DFT results

one Ba interstitial in porous carbon-doped oxide (SiCOH) with a methyl-to-Si ratio of 2/3 (q = +1, average of the lowest-energy sites of the cells) was studied in DFT-r2SCAN (remark: the glass is a bond-switching model), where its electrons lost by Ba according to Bader charge analysis equals 1.09 e and its total magnetisation equals 1 μB.